Calculated properties

Within r2SCAN meta-GGA, orthorhombic AuScGeO₅ [Pmma] is found to have a magnetic moment per atom of 0.00 μB/atom.
Within r2SCAN meta-GGA, Au3BeAl5 [Imm2] is found to have a mean atomic volume of 17.4 Å³/atom.
Within r2SCAN+rVV10, triclinic LaTiVO₆ [P1̄] is found to have a formation energy of -3.30 eV per atom.
Within r2SCAN meta-GGA, orthorhombic CsFeSiO₄ [Imm2] is found to have a crystal density of 3.87 g/cc, a decomposition energy (negative if stable) of -35 meV per atom and an E_coh of 5.46 eV per atom.
Within r2SCAN meta-GGA, tetragonal U₄Co₃Ni(113) [P4̄m2] is found to have a workfunction of 3.56 eV.
Within r2SCAN meta-GGA, CrVO4-type aluminum phosphate is found to have a formation energy of -2.77 eV per atom. Experimentally, AlPO4 (hexagonal, P3121) has a formation enthalpy of -1734 kJ/mol (298.15 K).
monoclinic V₁₃O₁₆ [C2] was studied in r2SCAN meta-GGA, where its crystal density equals 5.17 g/cc, its decomposition energy (negative if stable) equals 41 meV per atom and its E_coh equals 6.10 eV per atom.
trigonal V₃MnFe₂ [P3̄m1] was studied in r2SCAN meta-GGA, where its formation energy equals -0.12 eV per atom.
Within r2SCAN+rVV10, monoclinic Cu₂CoSe₃ [C2] is found to have a formation energy of -0.25 eV per atom.
Within r2SCAN+U+rVV10, SrPb3Fe4O4(BO3)4 [Pm] is found to have a formation energy of -2.12 eV per atom.
Within r2SCAN+rVV10, monoclinic Mg₂(CH₂O₂N)(BO₃) [C2] is found to have a formation energy of -1.93 eV per atom.
Within r2SCAN meta-GGA, cubic beryllium oxide(110) [Pa3̄] is found to have an ionization potential (IP) of 7.56 eV.
Within r2SCAN+rVV10, CuCoAuSe3 [P-3m1] is found to have a crystal density of 7.93 g/cc, a decomposition energy (negative if stable) of 63 meV per atom, an E_coh of 3.71 eV per atom and a Fermi-level density of states of 0.36 per eV per atom.
Within r2SCAN meta-GGA, triclinic V₁₂Cu₃Ga₄AlN₄(11̄0) [P1] is found to have a surface energy of 2.41 J/m^2.
Within r2SCAN+rVV10, Th14SbAs6O7N7 [P3] is found to have a magnetic moment per atom of 0.00 μB/atom.
Within r2SCAN+rVV10, ZrSnS4 [C2/m] is found to have a crystal density of 3.77 g/cc, a decomposition energy (negative if stable) of 146 meV per atom and an E_coh of 4.64 eV per atom.
Within r2SCAN meta-GGA, orthorhombic SrZr₂NbN₅ [Pnma] is found to have a mean atomic volume of 13.2 Å³/atom.
Within r2SCAN meta-GGA, Cs4NaAgBi2 [C2/m] is found to have a formation energy of -0.47 eV per atom.
CoRh3Bi8 [P1] was studied in r2SCAN+rVV10, where its magnetic moment per atom equals 0.00 μB/atom.
monoclinic ZrNbMoN₅ [C2/m] was studied in r2SCAN meta-GGA, where its magnetic moment per atom equals 0.00 μB/atom.
Within r2SCAN meta-GGA, tetragonal CuCdO₂ [I4₁/a] is found to have a compression modulus of 130 GPa.
Within r2SCAN+rVV10, triclinic Ag₄MnO₃S [P1] is found to have a crystal density of 6.98 g/cc, a decomposition energy (negative if stable) of 62 meV per atom, an E_coh of 3.98 eV per atom and a Fermi-level density of states of 0.17 per eV per atom.
cubic Na₇VO₆ [P2₁3] was studied in r2SCANh, where its magnetic moment per atom equals 0.00 μB/atom.
rhombohedral YMgAuO₃ [R3m] was studied in PET-MAD, harmonic, on a structure that the potential relaxed and DFT didn't, where its lowest Γ-point optical phonon frequency from a machine-learned potential (negative if imaginary) equals 79 cm-1, its ω_max(Γ) (MLIP, no LO-TO splitting) equals 666 cm-1, its lowest phonon frequency at cell-doubling wavevectors from a machine-learning potential (negative if imaginary) equals 31 cm-1, its frequency of the most unstable phonon mode with a machine-learned interatomic potential (negative, or 0 if all modes are stable) equals 0 cm-1, its MLIP maximum phonon frequency equals 689 cm-1 and its average vibrational frequency calculated with a machine-learned force field equals 313 cm-1.